Simulation summary

Mg2TeSe (I-42d, no. 122) / r2SCAN+rVV10 / specific heat at constant volume at 298 K 0.363 J/g·K
Sn2GeF6 (P-1, no. 2) / DFT-r2SCAN / maximum polar-mode LO frequency ω_LO 555 cm-1